Simulation summary

Si-site C complexed with H in the vicinity of the Si(001)–Si4O5N2 interface, d_int = 3.5 Å (in Si, from interface #1)
functional: r2SCAN meta-GGA
remark: one site in one model; one charge is only metastable; the same calculation in HSE06 missed its lab check
+1/0 trap level above the silicon valence band edge: -0.03 eV
0/-1 trap level above the silicon valence band edge: 0.84 eV

Si-site C complexed with H in the vicinity of the Si(001)–HfO2 interface, 3.2 Å deep in Si, interface 1, top HfO2/Si(001) interface
functional: HISS
remark: one site in one model; one charge is only metastable; the passivant doesn't stay bonded at the defect; its depth differs with its charge; the same calculation in HSE06 missed its lab check
+1/0 trap level above the silicon valence band edge: 1.67 eV

interstitial H near the interface of HfO2/SiO2 on Si(001) (model 2), 0.6 Å into the Si from interface 4, the lower (001) face of Si against SiO2, bonded to 1 O at charge +1, bonded to 1 Hf + 1 Si at charge -1
functional: HISS
remark: one site in one model; its depth differs with its charge; the same calculation in HSE06 missed its lab check
+1/-1 trap level above the silicon valence band edge: 1.25 eV

C substituting for Si, plus added H, near the SiO2/Si(001) interface in structural model 3, d_int = 3.6 Å (in Si, from interface #1)
functional: r2SCAN meta-GGA
remark: one site in one model; one charge is only metastable; the same calculation in HSE06 missed its lab check
+1/0 trap level above the silicon valence band edge: -0.27 eV

interstitial H near the Si(001)/Si2N2O interface, interface 1, 8.4 Å deep in Si, 2 bonded Si neighbours when charged +1, 1 when charged -1
functional: TASK
remark: one site in one model; the same calculation in HSE06 missed its lab check
+1/-1 trap level above the silicon valence band edge: 0.66 eV

silicon monovacancy near the interface of Si3N4 with the (111) face of silicon, 4.6 Å deep on the Si side of interface 1, 4 Si bonds at the site
functional: r2SCAN meta-GGA
remark: one site in one model; a nearby site is lower; a lower state of another sort isn't counted; the same calculation in HSE06 missed its lab check
0/-1 trap level above the silicon valence band edge: 0.58 eV

a Si vacancy near the interface of Al2O3 on Si(001), 8.6 Å into the Si from interface 1, the upper (001) face of Si against Al2O3, at a site bonded to 4 Si
functional: r2SCAN meta-GGA
remark: one site in one model; one charge is only metastable; a nearby site is lower; a lower state of another sort isn't counted; the same calculation in HSE06 missed its lab check
+2/+1 trap level above the silicon valence band edge: -0.43 eV